compound & space group & system & method & density of states within about 0.2 eV of the Fermi level [states/eV per atom] & energy relative to the unstrained cell [meV/atom] & uniaxial stress, positive in tension [GPa] \\
\hline
MnOsAl & P4/nmm & +2% uniaxial deformation along [100] & HSE06 hybrid DFT & 0.448 & 4.616 & 6.024 \\